Formula; Space group; Method; Result
monoclinic Ag2Al3Zn8; P2/m; r2SCAN; density of electronic states at εF 0.23 per eV per atom
Ag2MnBr6; Pnnm; r2SCAN+U+rVV10; "distance between the nearest manganese and bromine atoms 2.64 angstrom; distance between the nearest silver and bromine atoms 2.71 angstrom"
hexagonal Cu2GaY; P63/mmc; r2SCAN; "average Y Bader charge 1.68 e; average Cu Bader charge -0.70 e; average Ga Bader charge -0.28 e"
tetragonal gallium orthoniobate (GaNbO4); I41md; r2SCAN; "hull distance 52 meV atom⁻¹; cohesive energy of the solid 5.95 eV atom⁻¹; density 5.77 g/cm^3"
Ca3Pt2In; Immm; r2SCAN; "reflectance at 450 nm 46 %; reflectance at 550 nm 48 %; reflectance at 633 nm 47 %; reflectance at 650 nm 47 %"
Ti2MnCo; Fm-3m; r2SCAN; "C_abs/V of a small sphere in water (400–700 nm) 7.6 μm²/μm³; C_abs/V of a small sphere in water (700–1350 nm) 3.8 μm²/μm³"
monoclinic H8Pu2Sr; C2/m; r2SCAN; me* 25.00 m0
hexagonal Fe3Ge2Y; P63/mmc; r2SCAN; density of electronic states at εF 0.56 per eV per atom
HfRh3Al2; P4/mmm; r2SCAN; "avg. Bader vol. (Hf) 13.0 Å^3; avg. Bader vol. (Rh) 21.1 Å^3; avg. Bader vol. (Al) 5.3 Å^3"
monoclinic K2Ni2S4U; C2/m; r2SCAN; spin polarization at the Fermi level -96 %
monoclinic Au2BaIn3; C2/m; r2SCAN; "Drude plasma energy ħΩ_p 3.82 eV; square root of the mean-square Fermi velocity 6.30 ×10⁵ m/s; ρ·λ 22.4 ×10⁻¹⁶ Ω m²; min. plasma freq. 2.59 eV; maximum plasma frequency 4.90 eV; product of resistivity and electron mean free path along the most favourable axis 13.8 ×10⁻¹⁶ Ω m²"
monoclinic F8HgLiPd2; C2/m; r2SCAN; "5d orbital population per Hg atom (occupied states) 9.9; band center ε_5d − E_VBM of occupied Hg states -5.57 eV; 4d orbital population per Pd atom (occupied states) 8.1; band center ε_4d − E_VBM of occupied Pd states -2.47 eV; 2p orbital population per F atom (occupied states) 5.6; band center ε_2p − E_VBM of occupied F states -4.55 eV"